{"compound": "clean m-HfO2(001)", "system": "surface Hf atom (bonded to 6 O, and to Cl of the adsorbate; 1.1 Å below the adsorbate-free surface's top heavy atom; one of 2 alike) beside intact adsorbed SiCl4, θ = 0.95 nm⁻²", "method": "r²SCAN ΔSCF on r²SCAN+rVV10 geometries", "remark": "its lab check passed, but had no case like this; the surface is metastable, as it has a lower form; at best metastable, as a reacted form is lower; less sure for a transition metal in a compound", "ΔBE(Hf 4f7/2) vs. the substrate peak [eV]": 0.17, "Hf 4f7/2 XPS shift due to initial-state effects, measured from the substrate's own peak [eV]": 0.07, "relaxation contribution to the Hf 4f7/2 chemical shift with respect to the substrate peak [eV]": 0.10}